Calculated properties

Q: What does PBEsol give for rhombohedral barium metatitanate in R3m (uniaxially strained by -3% along [0001]) (remark: doubtful: the result may have an error that comes from the set-up or the analysis)?
A: The electron effective mass m* is 1.29 mₑ.
When unstrained BaTiO3 (phase not stated) is measured, the electron mass is 10 m_e (smallest effective mass, slightly oxygen-deficient).

Q: What does rev-vdW-DF2 give for Mg3HgSe4 in P-43m?
A: The electron effective mass m* is 0.12 mₑ.

Q: What does r2SCAN+rVV10 give for Ga2AlP2As in P3m1?
A: The electron effective mass m* is 0.37 mₑ.

Task: estimate the MS2 result for aluminium arsenide.
Answer: electron effective mass m* 0.32 mₑ
In experiments on AlAs (F-43m), the electron mass is 0.71 m_e (zinc blende, density-of-states).

Q: What does LDA give for K2Mg2SbP in Imma?
A: The electron effective mass m* is 0.17 mₑ.

Q: What does WC give for trigonal BeAl2C2 in P-3m1?
A: The electron effective mass m* is 0.38 mₑ.

Q: What does PBE+D3(BJ) give for CdCl2-type cadmium dibromide (uniaxially strained by +4.5% along [11-20])?
A: The electron effective mass m* is 0.27 mₑ.

Task: estimate the GFN1-xTB (tight binding) result for cubic boron monophosphide (biaxial ε∥ = +1.5%, (110) plane).
Answer: electron effective mass m* 0.53 mₑ
When unstrained BP (zincblende, F-43m) is measured, the electron mass is 0.67 m_e (300 K).

Task: estimate the rev-vdW-DF2 result for burnt lime (uniaxially strained by +0.8% along [111]).
Answer: electron effective mass m* 0.56 mₑ
Experiment gives unstrained CaO (phase not stated) an electron mass of 0.5 m_e (700 K, Hall mobility).

Q: What does LDA give for rock-salt sodium iodide (at 0.5 gigapascals)?
A: The electron effective mass m* is 0.25 mₑ.

Q: What does PBE give for Rb3KCl4 in Pm-3m?
A: The electron effective mass m* is 0.44 mₑ.

Task: estimate the rSCAN result for rhombohedral digallium trisulfide in R-3c.
Answer: electron effective mass m* 0.10 mₑ

Task: estimate the PBE result for trigonal NaLi5Sb2 in P3m1.
Answer: electron effective mass m* 0.32 mₑ

Q: What does PBE give for cubic boron monoarsenide (+3% (001) biaxial strain, out-of-plane dimension fixed)?
A: The electron effective mass m* is 0.31 mₑ.

Q: What does r2SCAN give for nitratine (nitrate of soda) (at 7.5 gigapascals) (remark: doubtful)?
A: The electron effective mass m* is 2.92 mₑ.

Task: estimate the GLLB-SC result for rhombohedral NaNCO in R3m (biaxial ε∥ = -1%, (0001) plane).
Answer: electron effective mass m* 0.67 mₑ

Task: estimate the PBEsol result for tetragonal Ca2MoWO8 in I-4 (remark: doubtful).
Answer: electron effective mass m* 3.94 mₑ

Task: estimate the SCAN result for T2-MgAl2C2 in P-3m1 (+1.6% biaxial strain in the (11-20) plane).
Answer: electron effective mass m* 0.36 mₑ

Task: estimate the PBEsol result for hexagonal trilithium phosphide (biaxial ε∥ = +0.5%, (11-20) plane).
Answer: electron effective mass m* 0.29 mₑ

Task: estimate the PBEsol result for α-copper(I) gallium oxide (uniaxially strained by +3.6% along [0001]).
Answer: electron effective mass m* 0.43 mₑ

Q: What does LDA (VWN) give for cubic barium difluoride in Fm-3m?
A: The electron effective mass m* is 0.48 mₑ.

Q: What does GLLB-SC give for trigonal ScAl2N3 in P3m1 (uniaxially strained by +1% along [0001])?
A: The electron effective mass m* is 1.18 mₑ.

Q: What does LAK give for BaMg2Sb2 in P-3m1?
A: The electron effective mass m* is 0.36 mₑ.

Task: estimate the LDA result for hexagonal boron nitride in P-6m2 (biaxial ε∥ = -4.5%, (0001) plane).
Answer: electron effective mass m* 0.73 mₑ